First-principles data

RbVMoO6 (No. 62) / HSE06 / calculated smallest direct gap 4.45 eV
SnOF2 (Pnma) / an optimally tuned hybrid with spin-orbit coupling / calculated band-gap energy 5.82 eV
HfRe (No. 221) / r2SCAN / V/N 17.4 A^3/atom
SrBiCuS3 (Cmcm) / r2SCAN / V/N 22.7 A^3/atom
CsSr2Ni2Ir4Ge2Si2As2 (I4/mmm) / r2SCAN / net spin moment 0.00 μB per atom
Zr2NiSi4SbTe (No. 129) / r2SCAN / V/N 18.8 A^3/atom
CsPd4Zn2As2 (No. 123) / r2SCAN+rVV10 / net spin moment 0.00 μB per atom
Ba2SrB3O3N3 (No. 9) / DD-RSH-CAM / calculated DD-RSH-CAM band gap 5.24 eV